Simulation summary

* Pca2₁ HfO₂ with 3.12% Ba on cation sites, compensated by vacancies on 1.56% of O sites, (111) layer biaxially strained by +1%, one Hf₃₁BaO₆₃ quasirandom cell, no configurational averaging: r²SCAN+rVV10 (remark: not checked against measurements) a 5.277 Å, b-axis length 5.040 Å, unit-cell dimension along the c axis 5.084 Å
* Ge-doped rocksalt Al₀.₆₇Sc₀.₃₃N with Ge on 18.8% of cation sites and charge-compensating cation vacancies on 6.25%, fully relaxed, single Al₂₀Sc₁₆Ge₉N₄₈ SQS: r²SCAN+rVV10 (remark: not checked against measurements) a 4.254 Å